Simulation summary

formula  space group  functional  modulus of rigidity [GPa]  elastic modulus (E) [GPa]
Zr$_4$Co$_7$Sn$_4$  #215  r2SCAN  79  202
Ga20Nb4SiO40  C2/m  r2SCAN  79  205
CoIrPd$_8$  #65  r2SCAN  68  183
Li$_2$GaC$_3$  #164  r2SCAN+rVV10  56  137
Ta2CoAu  P4/nmm  r2SCAN  57  157
RbV$_4$O$_{10}$  #11  r2SCAN  18  45
Li7CuCl8  Fm-3m  r2SCAN  20  51
Pd$_3$Cu$_{21}$Ag$_2$Au$_{10}$  #47  r2SCAN  50  136